DFT results

formula, space group, system, functional, calculated band gap [eV]
(1 1 0) Al1 Ta2 W1 surface, P4/mmm, 7.0 Å film, HSE06, 0.00
Ag5 In3, Amm2, -, HSE03, 0.00